RbCd₂BO₃Br₂ [R32, #155] / r2SCAN+D4 / mh* (harmonic average over directions): 2.181 m_0
LaBiAl₂O₆ [I4mm, #107] / PBEsol (remark: doubtful) / mh* (harmonic average over directions): 1.107 m_0
ZnAl₂SnN₄ [I4̄, #82] / r2SCAN / mh* (harmonic average over directions): 0.605 m_0
ScSeF [Cmcm, #63] / optB86b-vdW / mh* (harmonic average over directions): 0.479 m_0
W₂Mo₂Se₅Te₃ [P3m1, #156] / mTASK / mh* (harmonic average over directions): 1.161 m_0
CsAgBr₂ [R3̄m, #166] / TM (remark: doubtful) / mh* (harmonic average over directions): 1.073 m_0
RbMgSb [P4/nmm, #129] / TASK (remark: doubtful) / mh* (harmonic average over directions): 0.602 m_0
Sn₃S₂BrCl [Cm, #8] / PBEsol / mh* (harmonic average over directions): 0.235 m_0
ScLiO₂ [R3̄m, #166] / PBEsol+U (remark: doubtful) / mh* (harmonic average over directions): 1.110 m_0
AgCdInSe3 [Cm] / r2SCAN+D3(BJ)-ATM (remark: doubtful: the gap is so narrow that the bands may be inverted) / mh* (harmonic average over directions): 0.127 m_0
MgTiIrGa [F4̄3m, #216] / SCAN+rVV10 / mh* (harmonic average over directions): 0.659 m_0
Cs₂TeCl₄Br₂ [I4/mmm, #139] / PBEsol / mh* (harmonic average over directions): 1.460 m_0 / Voigt–Reuss–Hill shear modulus: 6.16 GPa / isotropic Young's modulus in the Voigt–Reuss–Hill (VRH) scheme: 15.56 GPa / stiffness matrix element C11: 19.76 GPa / stiffness matrix element C12: 5.43 GPa
NaCaBN2 [I-4m2] / N12 (remark: doubtful) / mh* (harmonic average over directions): 3.966 m_0
Sn2GeSiO8 [Imm2] / mBEEF / mh* (harmonic average over directions): 1.446 m_0
CsNaGe₂F₆ [Pm, #6] / N12 (remark: doubtful) / mh* (harmonic average over directions): 2.511 m_0
Na₄Li₂PSb [Amm2, #38] / r2SCAN / mh* (harmonic average over directions): 0.690 m_0
Sn₃PbO₈ [Pm, #6] / r2SCAN / mh* (harmonic average over directions): 1.934 m_0 / maximum zone-centre phonon frequency ω_max of the modelled cell: 640.9 cm^-1 / formation energy referenced to the Pnma phases of PbO₂ and SnO₂: 11.37 meV per atom
ordered AlSe₀.₅S₀.₅ [Pmn2₁, #31] / r2SCAN / mh* (harmonic average over directions): 1.089 m_0
Na₂LiH₃I₂ClBr₃ [P1, #1] / r2SCAN (remark: doubtful) / mh* (harmonic average over directions): 1.183 m_0
BiSb3Se2Te4 [Pm] / r2SCAN+rVV10 (remark: doubtful: the gap is so narrow that the bands may be inverted) / mh* (harmonic average over directions): 0.116 m_0
Cs₂KZrOBr₅ [I4mm, #107] / PBEsol (remark: doubtful) / mh* (harmonic average over directions): 1.230 m_0
NaLiTa₂S₄ [P3̄m1, #164] / TASK / mh* (harmonic average over directions): 0.564 m_0
RbPN₂ [I4/mcm, #140] / r2SCAN / mh* (harmonic average over directions): 1.797 m_0 / maximum zone-centre phonon frequency ω_max of the modelled cell: 1424 cm^-1 / formation energy referenced to the I4/mcm phases of RbN₃ and RbP₃: 154.6 meV per atom
HgGaF4 [P-1] / HSE06+D3(BJ) (remark: doubtful) / mh* (harmonic average over directions): 1.108 m_0
Fr₂SeS₂ [Cmc2₁, #36] / r2SCAN / mh* (harmonic average over directions): 3.340 m_0 / maximum zone-centre phonon frequency ω_max of the modelled cell: 377.7 cm^-1 / formation energy referenced to the Cmc21 phases of Fr₂Se₃ and Fr₂S₃: -1.229 meV per atom
NaGaSi [P6₃/mmc, #194] / PBEsol (remark: doubtful: the gap is so narrow that the bands may be inverted) / mh* (harmonic average over directions): 0.181 m_0
HgZn5Te6 [P3m1] / r2SCAN+rVV10 / mh* (harmonic average over directions): 0.263 m_0
BaSrZn₂O₂S₂ [P3m1, #156] / PBEsol / mh* (harmonic average over directions): 1.242 m_0 / Voigt–Reuss–Hill shear modulus: 28.73 GPa / isotropic Young's modulus in the Voigt–Reuss–Hill (VRH) scheme: 75.20 GPa / stiffness matrix element C11: 109.1 GPa / stiffness matrix element C12: 52.89 GPa
LiHfRhSi [F-43m] / LDA / mh* (harmonic average over directions): 0.918 m_0 / Voigt–Reuss–Hill shear modulus: 81.97 GPa / isotropic Young's modulus in the Voigt–Reuss–Hill (VRH) scheme: 212.2 GPa / stiffness matrix element C11: 239.3 GPa / stiffness matrix element C12: 138.6 GPa
KRb3BrCl3F4 [Amm2] / PBEsol (remark: doubtful) / mh* (harmonic average over directions): 2.897 m_0
magnesium germanium nitride (MgGeN₂) [I4̄2d, #122] / revTPSS / mh* (harmonic average over directions): 0.527 m_0
Hg₂Zn₃CdSe₆ [P1, #1] / r2SCAN / mh* (harmonic average over directions): 0.181 m_0 / maximum zone-centre phonon frequency ω_max of the modelled cell: 215.2 cm^-1 / formation energy referenced to the Cc phases of HgZn₂Se₃ and HgCd₂Se₃: 5.316 meV per atom